DFT results

## FeBe2 intermetallic (P6_3/mmc, #194)
r2SCAN meta-GGA results
formation enthalpy: -0.23 eV/atom

## LiTa5Os4 (C2/m)
r2SCAN meta-GGA results
mean atomic volume: 15.8 Å³ per atom

## lead selenide PbSe (Cmcm, #63)
HSE06 hybrid DFT results
calculated smallest direct gap: 1.22 eV
calculated band gap in the presence of spin-orbit coupling: 0.72 eV
lab value: PbSe (phase not stated): band gap = 0.26 eV (298 K, direct, at L, optical absorption); PbSe (rocksalt, Fm-3m): smallest direct gap = 0.29 eV (300 K, direct)

## vanadium oxide V7O8 (Cm, #8)
r2SCAN+U results
remark: the magnetic order is undecided
maximum magnetic moment on an individual atom: 2.16 μ_B
saturation magnetic polarisation J_s: 0.00 T
absolute spin polarisation at the Fermi level: 0.00 %

## ZnIr2S4 (Fd-3m), elements: metals
r2SCAN meta-GGA results
lowest antisite pair formation energy: 2.11 eV

## Pt2CoGa intermetallic (I4/mmm, #139)
r2SCAN meta-GGA results
mean atomic volume: 13.9 Å³ per atom

## SrLaZnNbO6 (P2_1, #4), (012) surface plane
r2SCAN meta-GGA results
surface energy: 1.19 J/m^2

## manganese iron silicide MnFeSi (Pnma, #62), Vac_Fe^{0}, Fe-rich growth conditions
r2SCAN meta-GGA results
formation energy: 1.49 eV